Simulation summary

r2SCAN gives tetragonal Ti6PdAg2 (I4/mmm, No. 139) a ρ of 6.72 g/cc, a signed distance to the hull of all other phases (positive above) of 3 meV per atom, an energy of cohesion of 4.39 eV/atom and a DOS at the Fermi level of 0.51 per eV per atom.